Computed values

| compound | space group | case | theory | remark | strain energy [meV per atom] | mean in-plane stress σ_∥ (positive = tensile) [GPa] |
|---|---|---|---|---|---|---|
| NbZrO4 | P-4m2 | -1% biaxial strain in the (110) plane | MACE-MPA-0 (machine-learned potential) | - | 2.693 | -3.907 |
| InGa7PAs7 | Cm | +1% biaxial strain in the (001) plane | PBE | - | 1.655 | 1.174 |
| Cu2PbO2 | C2/c | -2.25% biaxial strain in the (001) plane | PBE | - | 3.972 | -1.444 |
| WMo3S8 | Pmm2 | +3% biaxial strain in the (010) plane | GFN1-xTB (tight binding) | doubtful: it relaxed to a cell whose proportions differ from the given one's by over 8% | 18.73 | 5.423 |
| W5Ge3Si7 | Fmm2 | +2.25% biaxial strain in the (001) plane | MACE-MPA-0 (machine-learned potential) | - | 23.63 | 11.41 |
| chalcopyrite CdSiAs2 | I-42d | +1.5% biaxial strain in the (001) plane | PBE+D3(BJ) | - | 2.626 | 1.133 |
| NaNbS2 | P63/mmc | +3% biaxial strain in the (11-20) plane, other dimensions held | CHGNet 0.3.0 (machine-learned potential) | - | 9.479 | 2.768 |
| Pb3ZrTi2O9 | Pmm2 | +2% biaxial strain in the (001) plane | r2SCAN | - | 5.916 | 3.735 |